Computed values

TaW3S7Te (P3m1), -1.5% uniaxial strain along [11-20] by rev-vdW-DF2 => cell volume per atom 19 Å3/atom
intermetallic Ti6ZnSn (P4/mmm, tetragonal), biaxially strained by -0.75% in the (001) plane by PET-MAD-S 1.6 (machine-learned potential) => cell volume per atom 17 Å3/atom
Pb3SSe2 (P-3m1, trigonal) by DFT (LDA) => cell volume per atom 26 Å3/atom
magnesium mercury beryllium telluride MgHgBe2Te4 (R3m, rhombohedral) by DFT-HSE06 => cell volume per atom 28 Å3/atom